Calculated properties

According to PBEsol, a (10-10) slab of TeZn (around 11 angstroms thick, outermost tellurium swapped out for oxygen) has an average nearest-neighbor distance ⟨d_NN⟩ of 2.304 Å, a thickness d from the bottommost to the topmost atom of 6.737 Å and a nearest-neighbor distance between a substituted site and the rest of the film of 1.859 Å.

According to PBE, tetragonal Ba2S3(110) (space group I41md) (6.5-Å-thick slab) has an average nearest-neighbor distance ⟨d_NN⟩ of 2.672 Å, a height difference between the highest and lowest nuclei in the film of 5.236 Å and a shortest nearest-neighbor distance of 2.104 Å.

According to PBE, trigonal CWZr(11-20) (space group P3m1) (4.7-Å-thick slab) has an average nearest-neighbor distance ⟨d_NN⟩ of 2.104 Å, a height difference between the highest and lowest nuclei in the film of 3.268 Å and a shortest nearest-neighbor distance of 2.016 Å.

According to PBE, the (100) surface of Zn5S2Se2Te (space group I-4m2) (4.0 Å film) has an average nearest-neighbor distance ⟨d_NN⟩ of 2.357 Å, a height difference between the highest and lowest nuclei in the film of 3.390 Å and a shortest nearest-neighbor distance of 2.262 Å.